Computed values

Within r²SCAN, Mn substituting for Al at the Al$_{3}$Sc(111)/Ti-terminated TiN(111) coincidence interface (Γ = 1/0.87 atoms/nm², 1:4 interface supercell, twisted by 0°, TiN lattice strained -3.4% and -3.4%) (remark: not checked against measurements; an idealized interface, with no sites tried inside the TiN) is found to have a solute binding energy at the most stable site relative to a substitutional site in bulk Al$_{3}$Sc, negative if bound of 0.10 eV.
Within r²SCAN, Ru substituting for Sc at the coincidence interface of Al3Sc(111) with Ru(0001) (area per solute 0.87 nm², surface cell ratio 3:13, relative rotation 16.1°, residual Ru strain 2.7% / 2.7%) (remark: not checked against measurements; an idealized interface, with no sites tried inside the Ru) is found to have a solute binding energy at the most stable site relative to a substitutional site in bulk Al$_{3}$Sc, negative if bound of -1.37 eV.
Mo on an Al site at the Σ3 (112)[1$\bar{1}$0] symmetric tilt grain boundary of L1_2-ordered Al$_{3}$Sc (solute on the Al site 0.3 Å away from the interface plane, boundary area of 1.64 nm² per solute atom) was studied in r²SCAN (remark: not checked against measurements; the solute relaxes over 1 Å off that site), where its solute binding energy relative to a substitutional site in bulk Al$_{3}$Sc, negative if bound equals 0.09 eV.
Within r²SCAN, Ti-for-Sc substitution at the CSL interface of Al$_{3}$Sc(111) and WC-type TaN(0001) (Ta-terminated) (substituting for Sc 1.4 Å from the interface plane, one solute atom per 0.87 nm², matched at 1:4 surface cells, rotated by 0°, TaN strained by -1.6% and -1.6%) (remark: not checked against measurements; an idealized interface, with no sites tried inside the TaN) is found to have a solute binding energy relative to a substitutional site in bulk Al$_{3}$Sc, negative if bound of -0.36 eV.